Task: estimate the r2SCAN+rVV10 on rev-vdW-DF2 geometries result for an ordered monolayer of the sulfonic acid C4H10O3S (R-SO3H → RSO3* + H*, R = butyl, H* on a surface anion) on bare wurtzite ZnO(10-10) (coverage 2.98 molecules nm⁻², 1 per surface cell) (remark: not checked against measurements).
Answer: per-molecule reaction energy ΔEr (from the uncoated surface and gaseous reactant, ΔEr < 0 favorable) -3.34 eV